First-principles data

Formula, Space group, System, Theory, Remark, Result
reactant adduct of the vapor-phase abstraction step W(CH3)6 + Cl → W(CH2)(CH3)5 + HCl, -, doublet, ωB97X-D3(BJ), -, length of the C–H bond that is cleaved in the reaction 1.22 Å; C-H Mayer bond order (bond broken by the reaction) 0.60; Cl–H distance (bond formed in the reaction) 1.65 Å; MBO of the Cl–H bond that forms in the reaction 0.39
amorphous In-Ga-O with In:Ga = 1:2, -, "O atom (bonded to 2 In and 2 Ga; 3.65 Å from the defect) at interstitial H (charge +1; as a hydroxyl; nearest metals Ga at 2.3 Å, In at 2.7 Å, Ga at 3.1 Å, In at 3.3 Å and Ga at 3.3 Å)", DFT (r2SCAN), "not checked against measurements; a learned potential made the glass; without the cell's charged background, about 0.2 eV higher per unit of positive charge; with the core hole its sign may differ", "initial-state O 1s core-level shift (CLS) from the mean O binding energy in the defect-free film 0.51 eV; initial-state contribution to the O 1s binding energy shift, referenced to the same atom with no defect present 0.08 eV"
"two-layer WSSe stack with atomic planes Se, W, S, S, W, Se from bottom to top, in the intermediate stacking halfway between AbA BcB and AbA CaC", -, "under a vertical pressure of 1 GPa, sites lettered from the bottom, anions in capitals", HSE06-D3(BJ) on r2SCAN+rVV10 geometries, "not checked against measurements; sensitive to the layer spacing, which this method didn't relax", ΔE (ΔH under pressure) vs. AbA BcB stacking 33.81 meV per unit cell
amorphous Ga-Zn-O with Ga:Zn = 2:1, -, "O atom (bonded to 3 Ga at 1.85 to 1.90 Å), defect-free, quenched sample 6", DFT (r2SCAN), such values missed their lab check; a learned potential made the glass, ¹⁷O quadrupole coupling constant (C_Q) 5.74 MHz; asymmetry parameter of the nuclear quadrupole interaction 0.49
hydrogen transfer from adsorbed COOH to the Si-terminated HfSi(210) surface (b < c < a setting) to form adsorbed CO2, -, -, rev-vdW-DF2, this method missed its lab check, activation barrier relative to the adsorbed reactant 0.51 eV
BN, F-43m, "Mg replacing B (MgB), in its lowest form at each charge", hybrid DFT (HSE06), a charge isn't stable at this strain; not checked against measurements, "ε(+1/0) − E_VBM at ΔV/V = -1.5% (hydrostatic) -0.010 eV; ε(+1/0) − E_VBM at ΔV/V = +1.5% (hydrostatic) -0.009 eV; charge transition level ε(+1/0) relative to the VBM at -2% biaxial strain in the (001) plane, most favorable defect orientation -0.061 eV; charge transition level ε(+1/0) relative to the VBM at +2% biaxial strain in the (001) plane, most favorable defect orientation -0.139 eV; thermodynamic transition level (+1/0) relative to the valence band maximum, uniaxial stress along [110] giving -1% strain, energetically preferred orientation -0.070 eV; thermodynamic transition level (+1/0) relative to the valence band maximum, uniaxial stress along [110] giving +1% strain, energetically preferred orientation -0.038 eV"
Si-N cleavage reaction in silicon nitride wet etching by aqueous H2F3⁻ (model cluster Si(NHSiH3)2(NH2)-NH2), -, "3 further explicit waters, etchant at 1 mol/L, an alternative to the lowest path found, associative path", ωB97M-V/C-PCM//B3LYP-D4, this method missed its lab check; ωB97M-V's Si-N barriers are far below those from measured etch rates, ΔG‡ at 25 °C (maximum rise in G from the reactants or any prior minimum) 37.3 kJ mol⁻¹
interstitial O near the interface in model 2 of a-SiO2 on a-InGaZnO4, -, "6.3 Å into the amorphous InGaZnO4 from interface 2, bonded to 1 Ga + 1 In + 1 Zn at charge +2, bonded to 1 Ga + 1 In + 1 Zn at charge -2", TASK, one site in one model; the glass itself may hold the carrier; the defect moves or rebonds away from this site; not converged with the cell's size; its depth differs with its charge; the same calculation in HSE06 missed its lab check, "ε(0/-2) − E_VBM, a-InGaZnO4 0.70 eV"
missing oxygen atom near the interface of o-HfO2(100) on a-SiO2, -, "5.8 Å into the orthorhombic HfO2 from interface 1, at a site bonded to 3 Hf", hybrid DFT (HSE06), one site in one model; shallow levels aren't counted, equilibrium defect charge state for EF at the orthorhombic HfO2 VBM 2 e; most stable charge state for EF at the conduction band minimum of orthorhombic HfO2 -2 e
a single Pt adatom at a B step (with a triangular microfacet) of Ru(0001), -, -, r2SCAN+rVV10, the program warned about an electronic state; the slab's magnetism may be an artefact, adatom energy at the step bottom relative to the terrace -0.796 eV
"N-covered Nb(110) at a coverage of 1.1 N atoms/nm², starting from the clean surface", -, 0.92 nm² cell, r2SCAN+rVV10, from a provisional projection, "arithmetic mean of the N-Nb ICOHP over added N atoms bonded to 5 Nb -3.71 eV; avg. N-Nb bond order from ICOBI, added N on 5 Nb 0.54"
amorphous SiO2 surface with 4.1 OH groups per nm², -, "band of the O-H stretch of weakly hydrogen-bonded OH bonded to Si (one mode per cell) at the reacting site before the step O-H* + O-Ru(EtCp)* → (O)2Ru* + EtCpH (earlier: Ru(EtCp)(dmpd) binds at O-H and loses dmpd as Hdmpd; dmpd = 2,4-dimethylpentadienyl), 1.5 nm² cell", rev-vdW-DF2, "such values missed their lab check in r2SCAN+rVV10; one small patch, and a learned potential made the glass", harmonic frequency 3612 cm⁻¹
"HfO2(001) (monoclinic, aminated, 3.8 bridging NH2 + 3.8 bridging OH per nm²)", -, "O atom (bonded to H and C, and to Hf of the surface; accepting an H bond from N, donating an H bond to O) of intact adsorbed MeOH, coverage 0.95 per nm²", PBEsol ΔSCF on r2SCAN+rVV10 geometries, "not checked against measurements; the surface is metastable, as it has a lower form", O 1s core-level shift (CLS) with respect to O bonded to H and C in gas-phase MeOH -1.04 eV
AlH(CH3)2 + CH3SH → Al(CH3S)(CH3)2 + H2 (gas-phase protonolysis), -, -, ωB97M-V//ωB97X-D3(BJ), this method missed its lab check on activation energies, "Δ‡H at 298 K (singlet PES, referenced to separated reactants) -4.1 kJ mol⁻¹"
amorphous In-Ga-Zn oxide (In:Ga:Zn = 2:1:2), -, "O atom (bonded to 1 Ga and 2 Zn at 1.84 to 1.99 Å), defect-free, quenched sample 6", HSE06 on r2SCAN geometries, such values missed their lab check; a learned potential made the glass, ¹⁷O quadrupole coupling constant (C_Q) 3.92 MHz
amorphous Ga-Zn oxide (Ga:Zn = 5:1), -, "O atom (of a hydroxyl; neighbours Ga at 2.03 Å (which has 4 O), Ga at 2.10 Å (5 O), Zn at 2.36 Å (5 O); H at 0.981 Å; 0.98 Å from the defect) at interstitial H (charge +1; as a hydroxyl; nearest metals Ga at 2.4 Å, Ga at 2.4 Å, Ga at 2.5 Å, Ga at 2.9 Å and Zn at 3.1 Å)", r2SCAN with half a core hole, such values missed their lab check; a learned potential made the glass, defect-induced shift of the same atom's O K-edge onset 1.67 eV; shift in the center of gravity of the O K-edge absorption relative to the same atom without the defect 1.06 eV
the gas-phase ligand exchange TaH3(CH3O)2 + SiH4 → TaH4(CH3O) + SiH3OCH3, -, -, ωB97X-D3(BJ), -, S(products) − S(reactants) at 298 K and 1 bar 25.8 J/(mol K); ZPE correction to ΔH_rxn 0.7 kJ mol⁻¹
Ga2O3 with an amorphous structure, -, "reaction Ga-O + NH3 → Ga-NH2 + H-O of one molecule with one Ga-O bond, at one 1.78 Å bond picked for a low transition state, with the attacked Ga bonded to 4 O, and the leaving O to 2 Ga at an angle of 140° to the bond", r2SCAN+rVV10, a learned potential made the glass; other bonds change too; the attacked bond doesn't fully break, transition-state ΔZPE with respect to the free molecule and the bare glass 0.02 eV; ΔZPE of reaction (vs. free molecule + bare glass) 0.16 eV
orthorhombic (Pca2_1) Hf0.5Zr0.5O2(001) ferroelectric capacitor with W(110) electrodes at zero bias, -, "8 cation planes thick, ordered alloy, bcc W strained to fit the film, abrupt single-domain model, polarization counted from cubic fluorite, with Nb in place of all the outermost cations and 1/2 O added for each outermost cation at its top interface, at the bottom electrode", RPBE on r2SCAN+rVV10 geometries, the same calculation in r2SCAN+rVV10 missed its lab check; includes any change in the interface's bonding, change in the interfacial barrier EC − EF on ferroelectric switching (P away from minus toward the electrode) -0.48 eV
dangling bond of N3≡Ga• type near the SiO2 interface with both polar faces of GaN, -, "0.7 Å into the GaN from interface 1, the Ga face, (0001), of GaN against SiO2, total charge 0, reaction: among the atoms of Ga-H + HF, a step that breaks Ga-H and F-H and forms Ga-F, Ga-H and H-H", HISS, one path at one site in one model; a more direct path may be much lower; an end point may not be fully relaxed; the path dips below its end; not checked against measurements, activation energy of the reverse reaction 0.05 eV
GaN, -, "F–Fe defect pair (FN–FeGa), charge +2, spin 5/2, about Cs symmetry, nucleus: Fe with 3 N at 1.91 to 1.92 Å and 1 F at 2.10 Å, part of the defect and with the most spin", DD-PBE0 on HSE06 geometries, "transition-metal guests' couplings missed their lab check; the orbital term is left out, and may be large", ⁵⁷Fe isotropic HFC constant -6.72 MHz; ⁵⁷Fe dipolar hyperfine parameter A_dip (A∥ = A_iso + 2A_dip) -0.17 MHz
amorphous Ga-Zn-O with Ga:Zn = 1:1, -, "O atom (bonded to 2 Ga and 2 Zn at 1.88 to 2.26 Å), defect-free, quenched sample 5", HSE06 on r2SCAN geometries, such values missed their lab check; a learned potential made the glass, ¹⁷O quadrupole coupling constant (C_Q) 4.31 MHz
rutile TiO2–HfO2 with (101) superlattice ordering, -, "3 and 1 cation planes in turn, stress-free, space group P21/c, the ideal rutile cell's axes, single domain at 0 K and fixed strain", DFT-LDA, the same calculation in r2SCAN+rVV10 missed its lab check; the rutile cell can't hold a distortion that may lower it; functionals disagree on whether it's polar; undoped rutile TiO2 comes out much too soft, k value normal to the layers between fields of ±1 MV/cm 103; induced polarization perpendicular to the layers at E = 1 MV/cm 8.99 μC cm⁻²; energy stored per unit volume at 1 MV/cm along the layer normal 4.45 J/cm³
amorphous In-Ga-Zn-O (In:Ga:Zn = 1:2:1), -, "O atom (neighbours Ga at 1.85 Å (which has 4 O), Ga at 1.87 Å (5 O), Zn at 2.00 Å (4 O), Ga at 2.14 Å (5 O)), defect-free, quenched sample 7, 1 eV broadening, energy scale calibrated to ZnO's measured peak", r2SCAN with a full core hole, such values missed their lab check; a learned potential made the glass, photon energy at which the O K-edge absorption cross section first reaches 0.25 Mb 533.38 eV; spectral centroid Ec of the oxygen K-edge absorption in the range 528 to 548 eV 539.16 eV; O K-edge XAS peak position (1st of 3 peaks) 535.5 eV; energy position of oxygen K-edge XANES peak 2 of 3 539.5 eV; hν at O K-edge XAS peak 3 of 3 544.3 eV